r2SCAN ΔSCF predicts that the O atom (of those within 4 Å) whose 1s level changes most at an O vacancy holding one H (charge -1; with two electrons trapped on metals) in amorphous oxide of Ga and Zn in the atomic ratio 1:2 (remark: not checked against measurements; a learned potential made the glass; some sites may ionize in a larger cell; some sites include a lasting rearrangement of the glass; most sites are probably less stable than at charge +1) has a site-to-site variation (1σ) in the O 1s core-level shift across 5 sites of 0.42 eV.